## OH-terminated α-cristobalite SiO$_2$(101) (single silanols, 4.9 OH/nm²), (1-ethyl-1,4-cyclohexadiene)(ethylbenzene)ruthenium adsorbed, 1.63 nm² cell
rev-vdW-DF2//r2SCAN+rVV10 results
remark: not checked against measurements
molecular adsorption energy (negative if bound): -0.84 eV

## clean W(110) surface, (cyclopentadienyl)tris(dimethylamido)hafnium adsorbed on a full inhibitor layer of butanethiol (bound by BuSH → C4H9S* + ½ H2; 6.1 per nm²), less one molecule per cell,, 1.48 nm² cell
r2SCAN+rVV10 results
remark: not checked against measurements; the reference layer relaxed to a lower form
molecular adsorption energy (negative if bound): -0.64 eV